First-principles data

| Crystal | Symmetry | Case | Theory | Remark | Result |
|---|---|---|---|---|---|
| Be7HgS5Se3 | P3m1, No. 156 | - | PET-OMat-S+D3(BJ) (machine-learned potential) | - | bulk modulus K 84 GPa |
| BaCu4Sr | Immm, No. 71 | - | r2SCAN | - | unit cell dimension a 4.292 Å; b lattice parameter 7.441 Å; lattice parameter c 8.736 Å; density ρ 5.703 g/cm³; nearest-neighbor distance averaged over all atoms 2.748 Å |
| Al2As5BGaIn | Cm, No. 8 | - | HSE06 | without LO-TO splitting | highest optical phonon frequency at Γ 604 1/cm |
| Mo | - | uniaxial [001] strain of +3%, laterally clamped | r2SCAN | - | nearest-neighbor distance averaged over all atoms 2.756 Å; minimum first-shell distance around Mo 2.756 Å; maximum first-shell bond length around molybdenum 2.756 Å |
| Al4GeO10Ti | Amm2, No. 38 | - | r2SCAN | - | enthalpy of formation -3.00 eV atom⁻¹ |
| Cl5IIn4Na2 | C2/m, No. 12 | - | PBEsol | doubtful: the cell and its end members may not have kept one structure | ΔH_mix relative to NaIn2I3 (Immm) and NaIn2Cl3 (Immm) 3.056 meV atom⁻¹ |
| Ag3Au3HfZn3Zr2 | Imm2, No. 44 | - | r2SCAN | - | volume 17.5 Å³/atom |
| BiSbSc2 | P6_3/mmc, No. 194 | - | LDA | - | wavenumber of the lowest-lying optical phonon at the Brillouin zone centre (negative if imaginary) 60.37 1/cm |
| I4InNaRb2 | P2/m, No. 10 | - | vdW-DF3-opt2 | - | volume 42.9 Å³/atom |
| CaMnF6 | R-3 | +1.5% biaxial strain in the (0001) plane, other dimensions held | WC | - | calculated VBM–CBM gap 2.44 eV |
| PdTiZr | P4/nmm, No. 129 | ε_biax = +1.6% in the (001) plane | r2SCAN | - | near-Fermi-level density of states (DOS, window half-width ≈ 0.2 eV) 0.714 states/eV per atom; energy relative to the unstrained structure 2.951 meV atom⁻¹; mean in-plane stress σ∥ (positive = tensile) 2.005 GPa |
| Ti2Cd | C2/m | - | MS-B86bl | doubtful: the average over energy may be far from the value at the Fermi level itself, and can even change the other way | near-Fermi-level density of states (DOS, window half-width ≈ 0.4 eV) 0.791 states/eV per atom |